Calculated properties

Crystal & Case & Theory & Remark & Layer-projected DOS at the Fermi energy, cation layer 1 [per eV per cation] & Layer-projected DOS at the Fermi energy, cation layer 2 [per eV per cation] & Layer-projected DOS at the Fermi energy, cation layer 3 [per eV per cation] & Layer-projected DOS at the Fermi energy, cation layer 4 [per eV per cation] & Layer-projected DOS at the Fermi energy, cation layer 5 [per eV per cation] & Layer-projected DOS at the Fermi energy, cation layer 6 [per eV per cation] \\
\hline
shorted metal-ferroelectric-metal structure of Pca2_1 Hf$_{0.5}$Zr$_{0.5}$O$_2$(001) with W(110) as top and bottom electrodes & 8 cation planes thick, ordered alloy, bcc W strained to fit the film, abrupt single-domain model, polarization counted from cubic fluorite, polarized from bottom to top, with one added H atom between cation planes 5 and 6 from the bottom, one per 79 Å², neutral cell, planes counted from the interface that the polarization points away from & r²SCAN+rVV10 & not checked against measurements & 0.11 & 0.0064 & 0.00035 & 3e-05 & 5.8e-05 & 0.00068 \\
Pt(111)/w-Al$_{0.67}$Sc$_{0.33}$N(0001)/Pt(111) capacitor in short circuit & 8 cation planes thick, ordered alloy with zigzag chains of the rarer cation, fcc Pt strained to fit the film, abrupt single-domain model, polarized from bottom to top, with one added H atom in the layer of cation plane 3 from the bottom, one per 55 Å², neutral cell, planes counted from the interface that the polarization points away from & r²SCAN+rVV10 & not checked against measurements & 0.020 & 0.0048 & 0.00035 & 7.7e-05 & 0.00027 & 0.00062 \\